Compound	Symmetry	System	Theory	Remark	Result
HBr adsorbed on hydroxylated MgO(111), with 13.1 bridging OH per nm²	-	coverage 1.09 per nm², intact	r2SCAN+rVV10	at best metastable, as a reacted form is lower in r2SCAN+rVV10	net Bader charge of the adsorbate 0.00 e; vacuum level shift ΔE_vac due to adsorption -0.22 eV
O vacancy near the interface of SiO2 on the polar faces of GaN	-	3.0 Å into the amorphous SiO2 from interface 1, the Ga face, (0001), of GaN against SiO2, total charge 0, reaction: among the atoms of Si-Si + a free H atom, a step that breaks Ga-O and forms Si-H	HISS	one path at one site in one model; not checked against measurements	energy of the final state relative to the neutral site alone and an isolated H atom -1.74 eV
Si3H8* on Mo3Si(110) (Si-terminated) with 7.4 Br per nm² pre-adsorbed	-	supercell area of 1.35 nm²	rev-vdW-DF2	a rough estimate, and no saddle	E_pen through the adlayer (relative to the gas phase) 0.67 eV
β-Si3N4(0001) with 6.0 NH2 and 6.0 NH per nm²	-	reaction N-SiH(NMe2)2* + N → N-SiH(NMe2)(NMeCH2)* + NH (hydrogen abstraction by a radical; following N-H* + SiH(NMe2)3 → N-SiH(NMe2)2* + HNMe2; the grafted Si is bonded to one NH of the surface), 1.50 nm² cell	transition-state theory on RPBE//r2SCAN+rVV10	not checked against measurements	log_10 r for barrier crossing from the gas phase (r in s⁻¹ per unoccupied site, p = 1 Torr, T = 100 °C) 0.7; log_10 r for barrier crossing from the gas phase (r in s⁻¹ per unoccupied site, p = 1 Torr, T = 200 °C) 1.6; log_10 r for barrier crossing from the gas phase (r in s⁻¹ per unoccupied site, p = 1 Torr, T = 300 °C) 2.2; log_10 r for barrier crossing from the gas phase (r in s⁻¹ per unoccupied site, p = 1 Torr, T = 400 °C) 2.6
a-InGaZnO (In:Ga:Zn = 1:3:6)	-	O atom (bonded to 1 Ga and 2 Zn; 3.21 Å from the defect) at interstitial H (charge +1; as a hydroxyl; nearest metals Zn at 2.3 Å, Ga at 2.5 Å, Ga at 2.6 Å, Zn at 2.7 Å and Ga at 3.1 Å)	r2SCAN meta-GGA	such values missed their lab check; a learned potential made the glass	C_Q(¹⁷O) -4.57 MHz; quadrupolar asymmetry parameter η_Q 0.89
CuAu-I ordered As2GaIn	-	Fe incorporated on the Ga sublattice (FeGa), N↑ − N↓ equivalent to 5 μB at q = 0 and 4 μB at q = -1	DD-r2SCAN	-	transition level ε(1−/0) measured from the VBM 0.45 eV; transition level ε(1−/0) measured down from the CBM 0.20 eV
vitreous WO3	-	one H2 molecule, energetically preferred site in one glass model, centered 2.9 Å from the nearest atom of the unperturbed network, closest approach H–O at 2.67 Å	rev-vdW-DF2 on r2SCAN+rVV10 geometries	not checked against measurements; a learned potential made the glass; its cells are open ones, with large voids; a structure isn't fully relaxed	energy of solution from the gas phase (negative if energetically favourable) -0.11 eV
CCHCC on Al/Cu-terminated θ-CuAl2(101)	-	-	rev-vdW-DF2	-	net Bader charge of the adsorbate -3.95 e; ΔΦ_ads at an area of 1.41 nm² per adsorbate -0.09 eV; highest adsorbate normal-mode frequency (harmonic approximation) 2987 1/cm
CMo	P-6m2, no. 187	Bi incorporated on the C sublattice (BiC)	r2SCAN meta-GGA	-	Bader charge on Bi -0.03 e; local magnetic moment on Bi 0 μB; Ω_rel 21.9 Å^3; minimum Bi-Mo distance 2.45 Å; minimum Bi-C distance 2.85 Å
the gas-phase protolysis Co(EtCp)2 + CH3OH → Co(CH3O)(EtCp) + EtCpH	-	EtCpH: 1-ethylcyclopentadiene	ωB97X-D3(BJ)	-	Co–C interatomic distance for the bond that reacts in the first reactant 2.08 Å; Mayer bond order of the reacting Co-C bond in the first reactant 2.16; first reactant's Hirshfeld charge on cobalt 0.11 e; d(H–O) of the reacting bond in the second reactant 0.96 Å; Mayer bond order of the reacting H-O bond in the second reactant 0.98
4H-CSi	-	La incorporated on the C sublattice (LaC), 4H phase, 1×10²⁰ cm⁻³ of off-center La_C(h) in the +3 charge state, 300 K, BTE-RTA without electron-phonon scattering	PBEsol (partly with r2SCAN force constants) + T-matrix and Boltzmann transport	the same calculation in r2SCAN missed its lab check on dopants that give free carriers; the defect's scattering is probably a little low; from a small supercell, whose images affect the defect strongly	phonon frequency at 50% thermal conductivity accumulation 2.0 THz; phonon mean free path ℓ at which the normalised accumulated κ is 50% 260 nm
(Sr, W) co-doped monoclinic Hf0.5Zr0.5O2 (P21/c) with 3.12% Sr and 3.12% W on the cation sites	-	stress-free, Hf15Zr15SrWO64 SQS supercell, one configuration	r2SCAN+rVV10	-	lattice angle β 99.0 degrees; V per cation 34.77 Å^3
diffusion of the pair of substitutional Ti and a vacancy on Ni sites along the Σ5 (310)[001] symmetric tilt grain boundary in CsCl-type NiAl	-	-	DFT (PBEsol)	not checked against measurements; a path might leave an antisite behind; may depend on the cell's width; a lower path may exist	barrier height for diffusive migration along [1-30] 4.15 eV; lowest-direction migration energy relative to bulk -0.83 eV; migration barrier in the easiest direction minus the bulk's, plus the segregation energy -2.77 eV
oxygen interstitial close to the amorphous HfO2/amorphous SiO2 interface	-	in a-HfO2, 1.3 Å from interface 1, nearest neighbours 3 Hf (q = +1) and 1 Hf + 1 Si (q = -2)	HISS	one site in one model; includes a wider rearrangement of the stack; the defect moves or rebonds away from this site; not converged with the cell's size; its depth differs with its charge; the same calculation in HSE06 missed its lab check	0/-2 trap level above the valence band edge of amorphous HfO2 2.07 eV
hydroxyl-covered monoclinic HfO2(-111) with OH densities of 2.3 nm⁻² (terminal) and 2.3 nm⁻² (bridging)	-	C atom (in C3H9Si; bonded to 3 H and Si; one of 3 alike) of reacted SiMe3F (split into C3H9Si (on O) and F (on Hf)), 0.76 nm⁻² coverage	PBEsol ΔSCF on r2SCAN+rVV10 geometries	its lab check passed, but had no case like this; other products may be lower	C 1s BE (vs. E_vac of the adsorbate-free surface, one-point calibration to experiment) 289.81 eV
Hf	P63/mmc, no. 194	Ni interstitial migration	RPBE on r2SCAN geometries	the same calculation in r2SCAN missed its lab check; a lower path may be missing	height of the highest saddle point above the substitutional configuration of the diffusing atom 1.08 eV
gaseous Hf(CH3CH(CH3)O)Cl3	-	-	ωB97X-D3(BJ)	-	permanent electric dipole moment (μ) 3.82 D
the reaction Sc(acac)2* → Sc(CH3C(O)CHC(CH2)O)(acac)* + H* on Sc/Si-terminated ScSi(010) (axes c < a < b)	-	acac: acetylacetonate	harmonic transition-state theory on RPBE//rev-vdW-DF2	-	log₁₀ of the forward rate constant k_f (s⁻¹) at 200 °C 4.8; log₁₀ of the forward rate constant k_f (s⁻¹) at 300 °C 6.3; log₁₀ of the forward rate constant k_f (s⁻¹) at 400 °C 7.3; log10 k_b (s⁻¹ per site, unit coverages) at 300 °C 2.0
reaction Rh(EtCp)(cod)* → Rh(cyclo[C(CHCH3)CHCHCHCH])(cod)* + H* on Rh(111) precovered with 10.2 H per nm²	-	1.57 nm² cell, cod: 1,5-cyclooctadiene	rev-vdW-DF2	this method missed its lab check on clean surfaces' barriers; any barrier to entering the layer is left out	apparent activation energy relative to the gas-phase reactant -1.00 eV
wurtzite ZnO doped with 41.7% Ca on the cation sites	-	fully relaxed, one Zn28Ca20O48 SQS, lowest unconstrained polarization switching pathway found for 48 f.u.	DFT (PBEsol)	not checked against measurements	ferroelectric switching barrier 20.9 meV per formula unit
amorphous Hf2Si2O5N2	-	reaction Si-N + HBr → Si-Br + H-N of one molecule with one Si-N bond, at one 1.78 Å bond picked for a low transition state, with the attacked Si bonded to 2 O and 2 N, and the leaving N to 1 Si and 3 Hf at angles of 98°, 112° and 136° to the bond	r2SCAN+rVV10	barely checked against measurements; a learned potential made the glass; other bonds change too; probably about 0.2 eV too low, to judge by coupled cluster on molecules; the search is unsure in glasses with a metal; the highest of 2 saddles; includes the molecule's move from another atom, where it may react more easily; a higher saddle may lie on the way	E_act with respect to the molecule's most favorable state next to the bond 1.54 eV
reaction of WF6 with CH3SH to form W(CH3S)F5 and HF in the gas phase	-	-	ωB97X-D3(BJ)	-	W–S internuclear separation for the new bond in the first-listed product 2.32 Å; BO_Mayer(W–S) of the new bond in product 1 1.34; partial atomic charge (Hirshfeld) on W in product 1 0.85 e; new H–F bond length in the second product 0.93 Å; Mayer's bond order for the new hydrogen-fluorine bond in the second-listed product 0.97
cubic BN (F-43m) with S/(S+N) = 3.12% (2.7×10²¹ cm⁻³)	-	periodically doped with neutral impurities, r2SCAN cell parameters from before doping, excluding SOC	HSE06 on r2SCAN geometries	this method missed its lab check	calculated shift in band-gap energy when the undoped host is given as many electrons, balanced by a uniform positive background charge -0.117 eV; conductivity effective mass of the undoped host with an equal electron concentration in jellium 0.420 m_0; unscreened plasma frequency of the undoped host with the same number of electrons in a jellium background 2.95 eV
F_O in amorphous Ga-Zn oxide (Ga:Zn = 1:5)	-	O site whose first shell was Zn at 1.82, 2.05, 2.12 and 2.18 Å, electron chemical potential at the CBM, atomic chemical potentials set by ½F2 and ½O2	DD-PBE0	a learned potential made the glass; not checked against measurements; one site in one model	E_form, charge state +1 -0.65 eV